TaMoSi3C5 (R3m)
functional: HSE12s
calculated band-gap energy: 0.00 eV

InTaO4 (C2/m), on the lattice of InVO4
functional: hybrid DFT (HSE06)
calculated band-gap energy: 5.37 eV

ordered CaPd$_{2}$Si$_{0.5}$Ge$_{0.5}$As (Amm2)
functional: OFR2
calculated band-gap energy: 0.00 eV

ordered Mg$_{0.2}$Hg$_{0.8}$S$_{0.2}$Te$_{0.8}$ (I-4m2)
functional: N12
calculated band-gap energy: 0.00 eV

CuIn$_{4}$Sb (C2/m), with the lattice vectors of AgIn$_{4}$Sb
functional: DFT (PBEsol)
calculated band-gap energy: 0.00 eV

Ba$_{4}$C$_{2}$CuNaO$_{10}$ (I-42m), at p = 12 GPa
functional: hybrid DFT (HSE06)
calculated band-gap energy: 3.16 eV

As$_{3}$KMg$_{4}$ (P4/mmm)
functional: M06-HF
calculated band-gap energy: 5.44 eV

HK$_{3}$Te (Pm-3m)
functional: rSCAN
calculated band-gap energy: 3.44 eV